Computed values

Formula & System & Method & Remark & log10 of the uptake rate on oxidised W over that on SiO$_2$ at 150 °C & log10 of the uptake rate on oxidised W over that on SiO$_2$ at 250 °C & log10 of the uptake rate on oxidised W over that on SiO$_2$ at 350 °C \\
\hline
amorphous WO3 with 4.1 OH per nm² (a model of tungsten's native oxide) versus amorphous SiO2 with 4.1 OH per nm² & initial uptake of tricarbonyl(trimethylenemethane)ruthenium after the inhibitor trimethoxy(propyl)silane (100 Pa; a full layer wherever it stays), precursor at 10 Pa & transition-state theory on optB88-vdW//r2SCAN+rVV10 (no better than guessing on published processes) & r2SCAN+rVV10 missed its lab check on sticking probabilities; first steps on ideal surfaces, not a film's selectivity; one patch of a glass that a learned potential made; the reference surface relaxed to a lower form; the slab has a lower form; this approach missed its lab check on selectivity; uptake on oxidised W is rough & -10.0 & 3.4 & 3.0 \\